Computed values

According to DFT-LDA, a (100) film of RbGaF₄ (film thickness ~7 Å, plane indexed on the ordered lattice) has a lattice constant a of 3.440 Å and a lattice constant b of 7.452 Å.
At the GGA-PBEsol level, AlN shows a lattice constant a of 3.114 Å, a lattice constant c of 4.984 Å, a density of 3.253 g/cm³, a mean distance to the nearest neighbour of 1.892 Å and a mean distance from Al to its 4 nearest neighbours of 1.895 Å. Measurements on it find a = 3.112, c = 4.98 Å and a density of 3.3 g/cm³ (ceramic, 99% purity).
At the GGA-PBE level, As substituting for Sn (next to 2 Si and 2 Sn) in Si4GeSn3 (P2) (1 in 12) shows a lattice constant a of 5.892 Å, a lattice constant b of 5.933 Å, a lattice constant c of 5.923 Å, a mean distance from the doped site to its 4 nearest neighbours of 2.594 Å and a change in volume per atom of -1.310 %.
At the DFT-LDA level, Nb_Ta (site 2 of 2) in LaYTa₂O₈ (#3) (1/4 substitution) shows a lattice constant a of 5.163 Å, a lattice constant b of 5.483 Å, a lattice constant c of 5.340 Å, a mean distance from the doped site to its 6 nearest neighbours of 2.013 Å and a change in volume per atom of -0.200 %.
According to GGA-PBE, Sn₂Si₃Ge₅ (#8) has a lattice constant a of 13.64 Å, a lattice constant b of 4.121 Å, a lattice constant c of 10.12 Å, a density of 4.585 g/cm³, a mean distance to the nearest neighbour of 2.472 Å and a β of the conventional cell of 119.3 °.
At the GGA-PBEsol level, IrPdSi₂ (#31) shows a lattice constant a of 3.498 Å, a lattice constant b of 5.425 Å, a lattice constant c of 6.035 Å, a density of 10.29 g/cm³, a mean distance to the nearest neighbour of 2.396 Å and a shortest distance between two atoms of 2.383 Å.
At the GGA-PBEsol level, Pb substituting for Sc in Sc2PCl3 (P4/mmm) (1 in 8) shows a lattice constant a of 5.263 Å, a lattice constant c of 5.015 Å, a mean distance from the doped site to its 6 nearest neighbours of 2.747 Å and a change in volume per atom of 5.862 %.
According to GGA-PBE, SnGe₄Si (#156) has a lattice constant a of 4.146 Å and a lattice constant c of 10.16 Å.
At the GGA-PBEsol level, GeSc₂SeTe₃ (#44) shows a lattice constant a of 5.710 Å, a lattice constant b of 5.802 Å, a lattice constant c of 11.22 Å, a density of 5.576 g/cm³, a mean distance to the nearest neighbour of 2.755 Å and a shortest distance between two atoms of 2.590 Å.
At the DFT-LDA level, WC-type TaC (#187) shows a lattice constant a of 3.003 Å and a lattice constant c of 2.843 Å.
According to GGA-PBE, Cd₂Zn₂Se₃Te (#25) has a lattice constant a of 4.266 Å, a lattice constant b of 8.583 Å and a lattice constant c of 6.110 Å.
According to GGA-PBE, Cr₂WMoN₄ (#156) has a lattice constant a of 2.797 Å and a lattice constant c of 10.89 Å.
At the r2SCAN meta-GGA level, C_N in NbN (#164) (1/18 substitution) shows a lattice constant a of 2.934 Å, a lattice constant c of 5.841 Å, a mean distance from the doped site to its 6 nearest neighbours of 2.237 Å and a change in volume per atom of 0.454 %.
According to GGA-PBE, a sheet of WTe₂ has a lattice constant a of 3.499 Å, a lattice constant b of 6.321 Å, a mean distance to the nearest neighbour of 2.761 Å, a height between the outermost atoms of 4.189 Å and a mean distance from Te to its 3 nearest neighbours of 2.784 Å.
At the GGA-PBE level, Hg_Cd (site 1 of 2) in Cd₂ZnS₃ (#156) (1/8 substitution) shows a lattice constant a of 4.072 Å, a lattice constant c of 10.07 Å, a mean distance from the doped site to its 4 nearest neighbours of 2.567 Å and a change in volume per atom of 0.221 %.
At the GGA-PBEsol level, Ga_Si (site 2 of 5) in SnSi₅C₆ (#156) (1/20 substitution) shows a lattice constant a of 3.158 Å, a lattice constant c of 15.65 Å, a mean distance from the doped site to its 4 nearest neighbours of 2.002 Å and a change in volume per atom of 0.389 %.